MACE-MPA-0 (machine-learned potential) predicts that CdZrSeO6 in P312 has an elastic stiffness constant C44 of 18.07 GPa, a Poisson's ratio (Voigt–Reuss–Hill average) of 0.348, an aggregate compressional wave velocity VP of 5.032 km/s, a vt (polycrystal) of 2.431 km/s and a θD from elastic constants of 346.4 K.

SOGGA predicts that Ra2SeF2 in I4/mmm, no. 139 has a Γ-point frequency of the computational cell's topmost phonon branch of 284.4 cm-1.

r2SCAN predicts that ordered Ge0.5Sn0.5 in Pmna, no. 53 (lattice fixed to that of SiSn) has a theoretical VBM–CBM gap of 0.0 eV.

PBEsol gives ZrPtCuSn in F-43m, no. 216 a bulk elastic modulus of 158 GPa.

rigid-ion Morse (force field) gives Sr3Ti2SnO9 in P-3m1, no. 164 a bulk elastic modulus of 164 GPa.

HSE06 gives ordered WGe0.25Si1.75 in Pmm2, no. 25 a theoretical VBM–CBM gap of 0.0 eV.

r2SCAN predicts that Zn2PN3 in Cmc21, no. 36 (uniaxial strain ε = -2% along [100]) has a mean atomic volume of 10 Å³/atom.

PBEsol predicts that Pd4Mg3In5 in P-43m, no. 215 has a heat of formation of -0.4 eV/atom.

HSEsol predicts that Ag5In in P-62m, no. 189 has a DOS near EF (about ±0.2 eV) of 0.232 states/eV per atom.

TASK predicts that CaO2 in Immm (-1.5% biaxial strain in the (100) plane) has a theoretical Eg (direct) of 3.700 eV.

PBEsol gives Ta4Nb4NiPd3 in I4mm a mean atomic volume of 16 Å³/atom.

HSE06 predicts that SiGe7 in Pmm2 has a heat of formation of 0.0 eV/atom.

PBEsol+DMFT predicts that TaVSi2Sb2 in P4mm, no. 99 has a maximum long-time d-shell magnetic moment in the paramagnetic phase of 0.150 Bohr magnetons, a maximum short-time (τ = 0) d-shell moment of 1.828 Bohr magnetons and a quasi-particle mass in units of the bare band mass of 1.138.

PBEsol gives CsMgBiBr6 in P312 a Hill-averaged shear modulus GH of 4.71 GPa, an E_Hill of 12.58 GPa, an elastic stiffness constant C11 of 23.81 GPa, an elastic stiffness constant C12 of 12.67 GPa and an elastic stiffness constant C13 of 9.44 GPa.

PBEsol gives SrLaIr4Ge4 in Cmmm, no. 65 (remark: without LO-TO splitting) a highest optical phonon frequency at Γ of 261 cm-1.

r2SCAN gives HgHf2Ti in P4/mmm, no. 123 a mean atomic volume of 20 Å³/atom.